| crystal | symmetry | method | result |
|---|---|---|---|
| Ba3Pt2Zn | Pnma | r2SCAN | mean Bader basin volume (Ba) 30.6 Å³; mean Bader basin volume (Pt) 38.3 Å³; mean Bader basin volume (Zn) 20.3 Å³ |
| Ba3Sr6Mg | P2_1/m | r2SCAN | mean Bader basin volume (Ba) 56.2 Å³; mean Bader basin volume (Sr) 54.0 Å³; mean Bader basin volume (Mg) 69.6 Å³ |